Relaxed structures from a DFT study of the reaction MoCl4* → MoCl3* + Cl* on Si-terminated Mo3Si(110) precovered with 7.4 CH3 per nm²

They can include metastable forms and reference structures, such as a clean host or a free molecule. Learned potentials proposed many of the starting structures, and made any amorphous part.

A slab (C10H30Mo48Si24), relaxed in rev-vdW-DF2 with the first 32 atoms held:
112
Lattice="11.9807 0 0 -3.9936 11.2955 0 0 0 22.5" pbc="T T F"
Si 5.99 0 6
Si 9.984 1.412 6
Si 1.997 2.824 6
Si 5.99 4.236 6
Si -1.997 5.648 6
Si 1.997 7.06 6
Si 5.99 8.472 6
Si -1.997 9.884 6
Mo 0.499 0.706 6.865
Mo 3.494 0.706 6.865
Mo -0.499 3.53 6.865
Mo 8.486 3.53 6.865
Mo 4.493 6.354 6.865
Mo 7.488 6.354 6.865
Mo 0.499 9.178 6.865
Mo 3.494 9.178 6.865
Mo 7.987 0.706 7.729
Mo 5.99 2.118 7.729
Mo 3.994 3.53 7.729
Mo 1.997 4.942 7.729
Mo 0 6.354 7.729
Mo -1.997 7.766 7.729
Mo 7.987 9.178 7.729
Mo 5.99 10.589 7.729
Mo 1.498 2.118 8.594
Mo 10.483 2.118 8.594
Mo 6.489 4.942 8.594
Mo 9.485 4.942 8.594
Mo 2.496 7.766 8.594
Mo 5.491 7.766 8.594
Mo -1.498 10.589 8.594
Mo 1.498 10.589 8.594
Si 4.003 1.372 9.44
Si 7.975 2.81 9.418
Si -0.013 4.24 9.434
Si 3.986 5.639 9.44
Si 7.997 7.051 9.431
Si -0.002 8.465 9.422
Si 7.985 11.294 9.435
Si 3.967 9.903 9.456
Mo 9.418 0.675 10.335
Mo 5.458 3.439 10.281
Mo 2.562 3.557 10.33
Mo 1.452 6.3 10.329
Mo -2.52 9.113 10.33
Mo 6.502 9.244 10.311
Mo -1.441 6.432 10.375
Mo 6.522 0.76 10.453
Mo 1.986 0.697 11.124
Mo -0.001 2.111 11.108
Mo 9.974 3.506 11.135
Mo 7.976 4.924 11.121
Mo 5.977 6.36 11.108
Mo 3.995 7.766 11.107
Mo 1.969 9.133 11.132
Mo -0.03 10.553 11.138
Mo 4.377 2.053 12.033
Mo 0.465 4.839 11.963
Mo 3.542 4.98 12.012
Mo 8.408 7.701 11.961
Mo 4.487 10.472 12.038
Mo 7.501 10.638 11.973
Mo 7.611 2.326 12.178
Mo -0.348 7.969 12.21
Si 5.901 4.211 12.631
Si 9.972 5.625 12.747
Si 10.018 1.38 12.844
Si 1.982 2.836 12.842
Si 2.002 7.007 12.8
Si 6.02 8.479 12.831
Si -2.063 9.874 12.83
Si 6.001 0.003 12.854
H 4.049 9.813 14.033
H 3.991 1.476 14.055
C 4.805 0.722 14.229
C 3.09 10.367 14.213
C 7.526 2.405 14.405
C -0.283 7.978 14.439
H 3.561 5.984 14.503
H 2.407 9.571 14.546
H 8.25 3.208 14.603
C 9.783 5.532 14.648
C 2.687 6.665 14.566
H 0.256 11.131 14.567
C 10.472 1.489 14.705
C 6.149 7.99 14.685
H 0.386 8.82 14.699
C -2.451 10.294 14.667
H -3.229 11.069 14.7
H -0.442 1.277 14.831
C 1.752 2.822 14.752
H 7.889 1.518 14.937
H 6.575 2.714 14.86
H 8.985 4.815 14.882
H 0.129 7.076 14.905
H 7.122 7.505 14.874
H -1.245 8.173 14.922
H 5.412 1.122 15.05
H 0.821 3.334 15.038
H 5.363 7.278 14.972
H 3.284 11.059 15.044
H 10.276 2.495 15.104
H -1.266 5.201 15.132
H 9.506 6.506 15.074
H 3.03 7.58 15.073
H 1.727 1.803 15.166
H 2.597 3.363 15.206
H 1.933 6.165 15.192
H -2.853 9.406 15.178
H -1.583 10.659 15.236
H 9.902 0.757 15.297
H 6.087 8.885 15.325
